Relaxed structures from a DFT study of these cases:
- C on Si's site with added H near the interface of nitrided SiO2 on the polar faces of 4H-SiC
- C on Si's site near the interface of nitrided SiO2 on the polar faces of 4H-SiC

They can include metastable forms and reference structures, such as a clean host or a free molecule. Learned potentials proposed many of the starting structures, and made any amorphous part.

A periodic cell (C84H4N13O62Si121, net moment 1 μB), relaxed in r2SCAN:
284
Lattice="11.0972 0 0 -0.4268 11.089 0 -0.4669 -0.38 26.8402" pbc="T T T"
C 7.987 0.713 0.548
C 2.029 2.072 0.712
C 3.288 7.302 0.696
C 0.209 7.962 0.688
C 10.13 2.95 0.796
C 6.342 6.528 0.755
N 5.009 1.39 0.926
C 1.217 5.072 0.864
N 8.377 8.801 0.892
N 5.409 9.58 0.87
N 2.453 10.264 0.944
N 10.546 10.984 0.9
N 7.096 3.62 0.971
N 4.195 4.299 0.972
N 9.252 5.837 1.008
Si 9.731 1.147 1.311
Si 5.029 7.867 1.282
Si 1.996 8.566 1.333
Si 10.049 9.303 1.3
Si 7.106 10.021 1.26
Si 1.58 0.338 1.363
Si 6.685 1.914 1.354
Si 3.761 2.602 1.361
Si 0.765 3.345 1.423
Si 8.778 4.147 1.431
Si 5.845 4.791 1.435
Si 2.946 5.53 1.426
Si 8.051 7.09 1.405
Si 4.143 10.772 1.365
Si -0.156 6.265 1.467
C 9.688 1.146 3.216
C 6.716 1.868 3.246
C 4.996 7.789 3.201
C 1.995 8.514 3.232
C 10.129 9.256 3.215
C 7.132 10.043 3.193
C 1.582 0.394 3.252
C 3.718 2.606 3.257
C 0.748 3.349 3.289
C 8.833 4.1 3.297
C 5.86 4.845 3.299
C 2.885 5.582 3.293
C -0.116 6.306 3.317
C 7.984 7.073 3.28
C 4.145 10.747 3.253
Si 6.277 0.153 3.886
Si 3.291 0.884 3.892
Si 0.303 1.62 3.885
Si 8.414 2.364 3.895
Si 5.436 3.105 3.893
Si 2.458 3.846 3.906
Si 10.548 4.579 3.915
Si 7.562 5.344 3.92
Si 4.587 6.078 3.904
Si 1.594 6.805 3.91
Si 9.693 7.557 3.909
Si 6.702 8.312 3.863
Si 3.712 9.021 3.869
Si 0.725 9.756 3.88
Si 8.841 10.502 3.853
C 6.274 0.15 5.793
C 3.295 0.892 5.786
C 0.306 1.626 5.777
C 8.424 2.36 5.793
C 5.45 3.111 5.776
C 2.454 3.855 5.786
C 10.548 4.593 5.789
C 7.566 5.341 5.8
C 4.586 6.079 5.791
C 1.591 6.813 5.803
C 9.693 7.561 5.798
C 6.698 8.297 5.773
C 3.711 9.019 5.78
C 0.731 9.758 5.783
C 8.84 10.495 5.764
Si 1.588 0.394 6.402
Si 9.705 1.118 6.409
Si 6.715 1.872 6.417
Si 3.747 2.624 6.388
Si 0.735 3.364 6.386
Si 8.84 4.099 6.404
Si 5.862 4.841 6.414
Si 2.881 5.582 6.41
Si -0.127 6.324 6.408
Si 7.985 7.067 6.419
Si 4.997 7.799 6.418
Si 2.009 8.535 6.436
Si 10.123 9.28 6.427
Si 7.13 10.012 6.412
Si 4.133 10.743 6.426
C 3.766 2.637 8.249
C 1.597 0.413 8.288
C 9.716 1.104 8.303
C 6.719 1.87 8.308
C 0.732 3.377 8.251
C 8.836 4.1 8.277
C 5.864 4.842 8.303
C 2.883 5.586 8.29
C -0.135 6.329 8.284
C 7.989 7.062 8.313
C 4.994 7.794 8.311
C 2.001 8.541 8.345
C 10.131 9.288 8.332
C 7.126 10.007 8.308
C 4.119 10.74 8.338
Si 2.057 2.155 8.82
Si 8.004 0.636 8.94
Si 5.002 1.383 8.932
Si 10.107 2.85 8.863
Si 7.139 3.603 8.932
Si 4.161 4.355 8.933
Si 1.165 5.124 8.88
Si 9.271 5.815 8.933
Si 6.28 6.566 8.943
Si 8.417 8.789 8.948
Si -0.06 -0.089 8.991
Si 3.288 7.302 8.96
Si 0.288 8.031 8.966
Si 5.412 9.511 8.951
Si 2.388 10.277 9.005
C 2.114 2.302 10.623
C 10.107 2.837 10.712
C 1.163 5.156 10.744
C 8.037 0.625 10.836
C 4.996 1.374 10.825
C 7.144 3.597 10.828
C 4.179 4.372 10.843
C 9.269 5.797 10.838
C 6.282 6.563 10.841
C 8.407 8.786 10.842
C 5.372 9.505 10.848
C 3.278 7.288 10.866
C 0.261 8.006 10.877
C 0.06 -0.129 10.962
C 2.259 10.279 10.979
H 1.796 1.346 11.061
Si 0.743 3.399 11.122
Si 6.718 1.866 11.437
Si 3.736 2.651 11.426
Si 8.872 4.053 11.437
Si 7.992 7.048 11.445
Si 9.782 1.132 11.46
Si 5.881 4.838 11.476
Si 2.851 5.553 11.486
Si -0.13 6.276 11.499
Si 4.981 7.761 11.497
Si 1.958 8.474 11.517
Si 10.116 9.257 11.512
Si 7.105 10.004 11.46
Si 4.076 10.748 11.473
C 1.462 -0.13 11.717
C 0.742 3.302 12.844
C 1.57 0.288 13.3
C 9.724 1.144 13.348
C 6.682 1.864 13.305
C 3.682 2.584 13.327
C 7.99 7.034 13.312
C 7.098 9.992 13.345
C 4.131 10.684 13.345
C 8.902 4.023 13.358
C 5.903 4.813 13.394
C 2.827 5.475 13.428
C 4.964 7.706 13.42
C 1.961 8.432 13.393
C 10.088 9.269 13.414
C -0.132 6.215 13.46
Si 0.375 1.776 13.811
Si 6.241 0.142 13.94
Si 3.307 0.847 13.917
Si 8.402 2.335 13.93
Si 2.22 3.696 13.867
Si -0.368 4.33 13.897
Si 7.661 5.304 13.931
Si 3.675 8.957 13.937
Si 5.411 3.103 13.975
Si 9.665 7.543 13.979
Si 6.692 8.245 13.979
Si 8.79 10.527 13.962
Si 4.551 5.943 14.056
Si 1.566 6.691 14.099
Si 0.701 9.677 14.069
C 0.768 3.208 15.163
O 7.953 5.418 15.548
H 6.707 8.244 15.46
O 3.565 0.945 15.56
O 8.356 2.173 15.57
O 3.483 8.928 15.563
O 8.511 10.722 15.592
N 6.253 0.393 15.682
N 5.324 3.078 15.737
O 4.551 5.67 15.7
N 9.497 7.739 15.69
N 0.727 9.402 15.826
N 1.635 6.768 15.879
Si 7.875 0.74 16.197
Si 4.98 1.434 16.258
H 0.76 3.15 16.252
Si 2.13 8.417 16.302
Si 8.986 6.28 16.448
Si 4.992 4.473 16.73
O 10.364 5.407 16.71
Si -0.628 8.745 16.711
Si 0.612 6.228 17.192
O 6.108 5.141 17.718
O 0.024 7.655 17.737
O 7.868 0.852 17.776
O 3.894 3.915 17.83
O 8.218 6.727 17.769
O 2.581 8.416 17.831
O 9.752 9.662 17.835
O 4.819 1.474 17.874
Si 6.86 6.318 18.532
O 1.159 5.635 18.622
Si 3.958 2.566 18.742
O 5.946 7.65 18.698
O 0.254 0.631 18.833
O 2.469 1.99 18.974
Si 9.989 10.446 19.224
Si 7.594 0.362 19.281
O 5.998 10.32 19.331
Si 2.451 8.845 19.368
O 2.059 10.414 19.384
Si 1.694 0.729 19.576
Si 5.518 8.813 19.747
O 8.975 -0.277 19.782
O 7.415 5.788 19.948
Si 0.67 6.363 20.031
O 3.929 8.753 20.005
O 7.397 1.712 20.143
O 10.128 6.197 20.115
O 1.411 7.828 20.098
O 4.613 2.763 20.198
O -0.4 9.793 20.57
Si 8.792 5.503 20.755
O 8.914 3.874 20.865
O 1.391 0.854 21.177
O 6.21 8.431 21.151
Si 7.9 2.695 21.34
O 1.18 5.644 21.396
Si 5.109 2.601 21.727
Si 0.189 10.661 21.835
O 6.526 3.376 21.888
O 5.426 1.064 22.155
O 8.57 6.124 22.222
O 7.578 10.417 22.158
O 8.629 1.827 22.503
Si 6.591 9.195 22.506
O 3.963 3.119 22.73
O 10.506 0.033 22.78
O 1.247 9.898 22.801
Si 8.95 0.318 23.004
Si 1.286 5.781 22.999
O 5.3 9.802 23.259
O 2.342 6.921 23.44
Si 5.27 0.233 23.536
Si 7.726 6.603 23.493
O 7.331 8.155 23.451
O 1.823 4.374 23.556
O 6.396 5.696 23.665
O -0.104 6.134 23.735
O 3.708 0.222 23.866
Si 3.18 3.658 24.028
Si 2.025 10.355 24.157
O 8.604 0.002 24.571
O 4.586 7.314 24.683
O 6.129 0.869 24.778
O 4.2 4.672 24.769
Si 5.293 5.858 24.825
O 8.63 6.535 24.812
Si 2.989 7.524 24.785
O 2.567 9.057 24.93
O 1.497 0.131 25.126
O 2.65 2.528 25.058
Si 10.122 6.056 25.097
O -0.055 2.163 25.205
O 8.269 2.366 25.345
Si 7.592 0.867 25.513
O 9.98 4.473 25.46
Si 1.422 1.655 25.676
Si 9.732 2.914 25.817
O 2.53 6.705 26.119
O -0.292 7.156 26.118
O 6.125 5.87 26.204
H 0.795 4.699 26.614

A periodic cell (C84H4N13O62Si121, charge +1), relaxed in HSE06:
284
Lattice="11.0972 0 0 -0.4268 11.089 0 -0.4669 -0.38 26.8402" pbc="T T T"
C 7.986 0.705 0.555
C 2.027 2.065 0.729
C 3.284 7.295 0.699
C 0.2 7.949 0.689
C 10.126 2.944 0.817
C 6.334 6.522 0.764
N 5.003 1.382 0.946
C 1.212 5.065 0.882
N 8.368 8.79 0.908
N 5.402 9.57 0.888
N 10.54 10.974 0.916
N 7.091 3.613 0.995
N 4.191 4.29 0.997
N 9.243 5.828 1.033
N 2.447 10.253 0.961
Si 9.725 1.138 1.317
Si 5.023 7.858 1.296
Si 1.988 8.553 1.337
Si 10.041 9.291 1.303
Si 7.099 10.012 1.266
Si 1.574 0.328 1.367
Si 6.679 1.906 1.361
Si 3.757 2.594 1.374
Si 0.763 3.337 1.435
Si 8.772 4.14 1.446
Si 2.943 5.522 1.438
Si 8.042 7.081 1.418
Si 4.136 10.762 1.373
Si 5.839 4.783 1.451
Si -0.165 6.254 1.478
C 9.676 1.137 3.222
C 4.988 7.778 3.213
C 1.988 8.499 3.236
C 10.118 9.241 3.218
C 7.123 10.033 3.198
C 1.573 0.383 3.258
C 6.705 1.861 3.256
C 3.71 2.598 3.271
C 0.742 3.341 3.303
C 8.826 4.093 3.316
C 5.851 4.834 3.32
C 2.878 5.57 3.309
C -0.125 6.293 3.332
C 7.972 7.062 3.295
C 4.139 10.737 3.26
Si 8.832 10.49 3.846
Si 6.272 0.145 3.883
Si 3.286 0.876 3.885
Si 0.292 1.612 3.875
Si 8.401 2.357 3.893
Si 5.422 3.094 3.905
Si 2.45 3.835 3.916
Si 10.542 4.566 3.926
Si 7.551 5.334 3.931
Si 4.578 6.069 3.914
Si 1.586 6.791 3.912
Si 9.683 7.542 3.91
Si 6.692 8.304 3.867
Si 3.704 9.01 3.865
Si 0.716 9.739 3.864
C 6.271 0.143 5.788
C 3.29 0.881 5.777
C 0.29 1.615 5.765
C 8.405 2.356 5.79
C 5.427 3.098 5.801
C 2.443 3.84 5.805
C 10.542 4.574 5.809
C 7.549 5.331 5.815
C 4.574 6.07 5.804
C 1.582 6.795 5.806
C 9.681 7.54 5.801
C 6.687 8.289 5.779
C 3.704 9.01 5.777
C 0.719 9.735 5.761
C 8.829 10.483 5.758
Si 1.575 0.376 6.337
Si 9.683 1.115 6.378
Si 6.702 1.864 6.417
Si 3.721 2.605 6.403
Si 0.729 3.339 6.393
Si 8.825 4.09 6.404
Si 5.844 4.831 6.426
Si 2.871 5.571 6.418
Si -0.134 6.308 6.409
Si 7.97 7.057 6.421
Si 4.987 7.791 6.419
Si 2.001 8.519 6.407
Si 10.111 9.261 6.396
Si 7.121 10.003 6.407
Si 4.136 10.736 6.398
C 1.578 0.372 8.201
C 9.687 1.11 8.268
C 6.704 1.866 8.313
C 3.721 2.606 8.301
C 0.729 3.338 8.288
C 8.819 4.096 8.279
C 5.835 4.827 8.32
C 2.869 5.572 8.303
C -0.138 6.31 8.29
C 7.973 7.055 8.319
C 4.982 7.788 8.316
C 1.996 8.522 8.319
C 10.115 9.265 8.303
C 7.117 10.002 8.308
C 4.131 10.739 8.31
Si 2.015 2.07 8.819
Si -0.105 -0.096 8.855
Si 7.988 0.632 8.934
Si 4.998 1.374 8.939
Si 10.082 2.847 8.854
Si 7.123 3.601 8.935
Si 1.158 5.095 8.889
Si 9.259 5.812 8.93
Si 6.261 6.556 8.947
Si 0.285 8.021 8.943
Si 8.405 8.785 8.94
Si 2.413 10.256 8.878
Si 4.129 4.333 8.954
Si 3.279 7.294 8.959
Si 5.407 9.504 8.95
C 1.981 1.825 10.739
C 10.073 2.847 10.704
C 0.132 -0.032 10.814
C 8.044 0.634 10.832
C 5.014 1.376 10.836
C 7.131 3.606 10.827
C 1.162 5.055 10.753
C 9.263 5.809 10.829
C 6.258 6.56 10.843
C 0.271 7.997 10.85
C 8.437 8.824 10.837
C 1.595 0.383 10.922
C 4.1 4.301 10.865
C 3.247 7.319 10.869
C 5.364 9.515 10.857
C 2.249 10.402 10.856
Si 0.715 3.264 11.144
Si 9.786 1.164 11.436
Si 6.73 1.88 11.444
Si 8.854 4.076 11.433
Si 7.993 7.067 11.436
Si 3.688 2.536 11.485
Si 5.846 4.819 11.48
Si 2.823 5.551 11.496
Si -0.127 6.254 11.485
Si 4.966 7.77 11.504
Si 1.926 8.547 11.499
Si 10.182 9.301 11.479
Si 7.111 10.02 11.46
Si 4.087 10.783 11.479
H 1.569 0.397 12.787
C 0.762 3.269 12.873
C 9.755 1.17 13.329
C 6.693 1.888 13.308
C 8.908 4.052 13.341
C 7.997 7.068 13.296
C 7.107 10.018 13.341
C 3.677 2.592 13.399
C 5.899 4.834 13.385
C 2.818 5.508 13.423
C -0.128 6.25 13.424
C 4.958 7.731 13.42
C 1.946 8.513 13.385
C 10.133 9.326 13.392
C 4.106 10.728 13.377
C 1.574 0.43 13.892
Si 8.42 2.357 13.914
Si 2.212 3.743 13.891
Si -0.366 4.388 13.869
Si 7.663 5.334 13.913
Si 3.668 8.985 13.948
Si 8.811 10.557 13.941
Si 6.258 0.171 13.954
Si 0.345 1.863 14.009
Si 5.431 3.131 13.997
Si 9.677 7.584 13.957
Si 6.695 8.27 13.971
Si 3.35 0.898 14.142
Si 4.548 5.964 14.056
Si 1.557 6.73 14.09
Si 0.707 9.726 14.194
C 0.712 3.37 15.191
H 6.714 8.267 15.45
O 8.434 2.185 15.549
O 7.95 5.446 15.522
O 3.462 8.92 15.565
O 8.587 10.737 15.574
N 6.345 0.424 15.691
O 3.717 0.992 15.732
O 4.543 5.67 15.688
N 9.51 7.758 15.669
N 5.421 3.124 15.752
N 1.62 6.756 15.867
N 0.732 9.362 15.899
Si 7.968 0.755 16.193
Si 5.145 1.498 16.34
H 0.681 3.395 16.277
Si 2.134 8.38 16.331
Si 8.985 6.299 16.427
Si 5.021 4.505 16.739
O 10.347 5.415 16.691
Si -0.633 8.725 16.749
Si 0.599 6.211 17.193
O 6.122 5.191 17.713
O 8.227 6.76 17.742
O 7.951 0.874 17.767
O 3.929 3.922 17.825
O 0.01 7.624 17.756
O 2.614 8.335 17.843
O 9.754 9.65 17.862
O 5.02 1.569 17.952
Si 6.885 6.355 18.532
O 1.151 5.611 18.615
O 5.979 7.685 18.691
O 0.308 0.621 18.8
Si 4.027 2.591 18.764
O 2.566 1.927 18.914
Si 10.022 10.465 19.23
Si 7.637 0.391 19.272
O 6.051 10.341 19.305
O 2.077 10.371 19.344
Si 2.487 8.811 19.369
Si 1.752 0.702 19.538
Si 5.556 8.844 19.741
O 9.021 -0.219 19.79
O 7.449 5.811 19.932
Si 0.686 6.345 20.035
O 3.968 8.769 19.995
O 7.407 1.733 20.132
O 10.148 6.195 20.13
O 1.445 7.8 20.098
O 4.594 2.827 20.244
O -0.369 9.816 20.572
Si 8.808 5.506 20.758
O 8.922 3.88 20.855
O 1.454 0.854 21.134
O 6.248 8.467 21.139
Si 7.911 2.705 21.337
O 1.192 5.634 21.405
Si 5.121 2.624 21.756
Si 0.226 10.695 21.825
O 6.544 3.387 21.894
O 5.431 1.083 22.166
O 8.568 6.111 22.226
O 7.64 10.412 22.168
O 8.634 1.837 22.499
Si 6.631 9.209 22.504
O 10.548 0.098 22.761
O 3.995 3.128 22.778
O 1.267 9.933 22.804
Si 8.988 0.34 23.002
Si 1.294 5.771 23.007
O 5.341 9.822 23.247
O 7.345 8.151 23.445
Si 5.292 0.239 23.539
Si 7.731 6.6 23.496
O 2.34 6.913 23.457
O 1.837 4.367 23.558
O 6.398 5.704 23.689
O -0.093 6.115 23.752
O 3.737 0.211 23.892
Si 3.19 3.668 24.055
Si 2.039 10.364 24.166
O 8.64 0.027 24.571
O 4.581 7.322 24.695
O 6.153 0.866 24.782
O 4.196 4.69 24.8
Si 5.291 5.871 24.841
O 8.64 6.533 24.811
Si 2.985 7.525 24.795
O 2.55 9.054 24.934
O 1.517 0.143 25.137
O 2.654 2.544 25.088
Si 10.126 6.051 25.105
O -0.048 2.172 25.232
O 8.276 2.371 25.368
Si 7.611 0.868 25.511
O 9.98 4.476 25.494
Si 1.429 1.662 25.689
Si 9.737 2.917 25.837
O 2.538 6.716 26.139
O -0.299 7.142 26.14
O 6.109 5.882 26.229
H 0.785 4.693 26.633

A periodic cell (C84H4N13O62Si121, net moment 1 μB), relaxed in HSE06:
284
Lattice="11.0972 0 0 -0.4268 11.089 0 -0.4669 -0.38 26.8402" pbc="T T T"
C 7.988 0.704 0.553
C 2.029 2.065 0.728
C 3.286 7.295 0.7
C 0.203 7.949 0.689
C 10.128 2.943 0.815
C 6.335 6.523 0.764
N 5.005 1.381 0.941
C 1.213 5.064 0.879
N 8.371 8.789 0.905
N 5.404 9.569 0.885
N 10.542 10.973 0.913
N 7.093 3.613 0.99
N 4.193 4.29 0.992
N 9.245 5.828 1.027
N 2.449 10.253 0.956
Si 9.727 1.137 1.32
Si 5.024 7.858 1.301
Si 1.99 8.553 1.341
Si 10.043 9.29 1.307
Si 7.101 10.01 1.269
Si 1.576 0.327 1.371
Si 6.681 1.906 1.363
Si 3.759 2.594 1.377
Si 0.764 3.337 1.438
Si 8.773 4.141 1.448
Si 2.945 5.521 1.439
Si 8.043 7.081 1.42
Si 4.138 10.761 1.377
Si 5.84 4.783 1.452
Si -0.163 6.254 1.48
C 9.679 1.137 3.22
C 4.99 7.778 3.212
C 1.99 8.499 3.234
C 10.121 9.241 3.216
C 7.126 10.033 3.195
C 1.576 0.382 3.255
C 6.708 1.86 3.251
C 3.712 2.598 3.268
C 0.744 3.34 3.301
C 8.828 4.093 3.312
C 5.853 4.834 3.316
C 2.881 5.569 3.305
C -0.123 6.292 3.328
C 7.974 7.061 3.292
C 4.141 10.737 3.259
Si 6.275 0.145 3.885
Si 3.287 0.875 3.891
Si 0.295 1.61 3.882
Si 8.403 2.357 3.896
Si 5.426 3.094 3.906
Si 2.452 3.835 3.919
Si 10.544 4.566 3.929
Si 7.553 5.334 3.934
Si 4.58 6.068 3.917
Si 1.588 6.79 3.914
Si 9.685 7.541 3.913
Si 6.695 8.303 3.871
Si 3.706 9.01 3.87
Si 0.718 9.739 3.87
Si 8.834 10.49 3.851
C 6.274 0.143 5.784
C 3.291 0.88 5.777
C 0.294 1.614 5.766
C 8.407 2.356 5.786
C 5.431 3.099 5.794
C 2.445 3.84 5.801
C 10.544 4.574 5.805
C 7.552 5.33 5.813
C 4.576 6.069 5.803
C 1.584 6.793 5.801
C 9.683 7.538 5.797
C 6.69 8.288 5.778
C 3.707 9.009 5.775
C 0.721 9.736 5.76
C 8.831 10.483 5.755
Si 1.578 0.374 6.36
Si 9.686 1.115 6.385
Si 6.704 1.863 6.42
Si 3.726 2.604 6.406
Si 0.731 3.338 6.4
Si 8.829 4.088 6.408
Si 5.846 4.829 6.429
Si 2.872 5.569 6.421
Si -0.131 6.307 6.413
Si 7.974 7.057 6.424
Si 4.989 7.791 6.423
Si 2.002 8.517 6.414
Si 10.114 9.26 6.402
Si 7.124 10.004 6.41
Si 4.138 10.736 6.405
C 1.581 0.368 8.216
C 9.688 1.11 8.261
C 6.705 1.866 8.312
C 3.731 2.608 8.284
C 0.732 3.339 8.279
C 8.823 4.094 8.28
C 5.839 4.828 8.319
C 2.871 5.57 8.302
C -0.135 6.31 8.291
C 7.975 7.055 8.318
C 4.984 7.788 8.315
C 1.998 8.518 8.309
C 10.115 9.262 8.293
C 7.12 10.002 8.307
C 4.135 10.738 8.3
Si 2.028 2.069 8.844
Si -0.105 -0.099 8.889
Si 7.993 0.634 8.935
Si 4.994 1.372 8.94
Si 10.091 2.842 8.859
Si 7.126 3.599 8.936
Si 1.158 5.089 8.892
Si 9.262 5.811 8.931
Si 6.263 6.557 8.947
Si 0.288 8.027 8.945
Si 8.412 8.786 8.941
Si 2.416 10.252 8.912
Si 4.131 4.328 8.952
Si 3.276 7.294 8.958
Si 5.406 9.508 8.951
C 1.993 1.867 10.716
C 10.082 2.842 10.709
C 0.093 -0.04 10.801
C 8.036 0.637 10.833
C 5.002 1.375 10.838
C 7.133 3.605 10.828
C 1.162 5.059 10.756
C 9.265 5.809 10.829
C 6.26 6.56 10.843
C 8.435 8.822 10.838
C 2.27 10.381 10.833
C 4.105 4.305 10.863
C 3.248 7.318 10.868
C 0.273 8.008 10.853
C 5.366 9.516 10.857
C 1.587 0.387 11.007
Si 0.736 3.255 11.152
Si 9.79 1.148 11.437
Si 6.719 1.877 11.441
Si 8.862 4.07 11.431
Si 7.994 7.069 11.433
Si 3.662 2.54 11.479
Si 5.845 4.819 11.475
Si 2.824 5.553 11.49
Si -0.123 6.263 11.481
Si 4.965 7.772 11.498
Si 1.937 8.566 11.494
Si 10.178 9.322 11.477
Si 7.109 10.021 11.456
Si 4.067 10.773 11.478
H 1.567 0.41 12.782
C 0.75 3.278 12.883
C 9.75 1.176 13.336
C 6.689 1.89 13.309
C 8.904 4.056 13.344
C 7.996 7.07 13.297
C 7.106 10.021 13.342
C 3.673 2.597 13.405
C 5.896 4.836 13.384
C 2.816 5.512 13.423
C -0.132 6.254 13.425
C 4.957 7.733 13.418
C 1.945 8.514 13.391
C 10.131 9.327 13.4
C 4.106 10.732 13.385
C 1.569 0.435 13.907
Si 8.418 2.36 13.912
Si 2.206 3.745 13.894
Si -0.37 4.391 13.874
Si 7.66 5.335 13.909
Si 3.666 8.989 13.947
Si 8.812 10.561 13.941
Si 6.253 0.172 13.951
Si 0.345 1.864 14.012
Si 5.424 3.131 13.99
Si 4.545 5.968 14.05
Si 9.678 7.588 13.954
Si 6.693 8.274 13.966
Si 3.341 0.901 14.144
Si 1.555 6.734 14.083
Si 0.706 9.737 14.193
C 0.707 3.38 15.2
H 6.713 8.268 15.446
O 7.942 5.448 15.524
O 8.427 2.193 15.552
O 3.466 8.912 15.57
O 8.585 10.738 15.578
N 6.345 0.425 15.694
O 3.718 0.996 15.739
O 4.544 5.676 15.688
N 9.511 7.754 15.673
N 5.423 3.127 15.753
N 1.615 6.752 15.869
N 0.733 9.359 15.906
Si 7.967 0.76 16.186
Si 5.146 1.501 16.334
H 0.68 3.402 16.287
Si 2.132 8.376 16.324
Si 8.98 6.299 16.424
Si 5.019 4.506 16.73
O 10.337 5.413 16.707
Si -0.63 8.721 16.747
Si 0.595 6.21 17.189
O 6.114 5.189 17.719
O 8.221 6.761 17.742
O 7.955 0.876 17.765
O 3.925 3.925 17.823
O 0.008 7.621 17.764
O 2.614 8.326 17.841
O 9.753 9.644 17.866
O 5.024 1.572 17.952
Si 6.88 6.353 18.527
O 1.149 5.609 18.616
O 5.973 7.683 18.694
O 0.301 0.624 18.803
Si 4.027 2.592 18.755
O 2.566 1.926 18.91
Si 10.018 10.464 19.227
Si 7.636 0.392 19.263
O 6.05 10.341 19.304
O 2.07 10.369 19.338
Si 2.483 8.809 19.36
Si 1.75 0.702 19.53
Si 5.551 8.847 19.737
O 9.018 -0.219 19.791
O 7.443 5.814 19.933
Si 0.683 6.348 20.028
O 3.963 8.776 19.995
O 7.403 1.731 20.131
O 10.144 6.198 20.131
O 1.444 7.801 20.101
O 4.587 2.826 20.241
O -0.373 9.819 20.573
Si 8.803 5.508 20.753
O 8.918 3.881 20.852
O 1.456 0.855 21.13
O 6.242 8.47 21.138
Si 7.907 2.704 21.332
O 1.185 5.637 21.401
Si 5.117 2.624 21.749
Si 0.225 10.7 21.821
O 6.54 3.387 21.889
O 5.431 1.084 22.164
O 8.565 6.108 22.225
O 7.645 10.407 22.168
O 8.628 1.837 22.496
Si 6.631 9.209 22.501
O 10.549 0.108 22.757
O 3.992 3.127 22.774
O 1.265 9.937 22.802
Si 8.988 0.342 23.001
Si 1.288 5.773 23.003
O 5.344 9.825 23.247
O 7.342 8.147 23.441
Si 5.295 0.242 23.539
Si 7.73 6.596 23.495
O 2.333 6.916 23.454
O 1.835 4.369 23.552
O 6.397 5.7 23.688
O -0.097 6.114 23.75
O 3.739 0.213 23.889
Si 3.187 3.669 24.051
Si 2.039 10.367 24.163
O 8.64 0.027 24.568
O 4.579 7.322 24.676
O 6.156 0.869 24.779
O 4.194 4.691 24.793
Si 5.289 5.872 24.838
O 8.639 6.533 24.809
Si 2.984 7.525 24.791
O 2.552 9.055 24.927
O 1.517 0.146 25.132
O 2.652 2.544 25.082
Si 10.125 6.051 25.107
O -0.047 2.173 25.229
O 8.279 2.369 25.363
Si 7.614 0.868 25.516
O 9.98 4.474 25.487
Si 1.429 1.663 25.693
Si 9.739 2.916 25.84
O 2.544 6.719 26.136
O -0.298 7.143 26.137
O 6.104 5.89 26.224
H 0.787 4.691 26.63
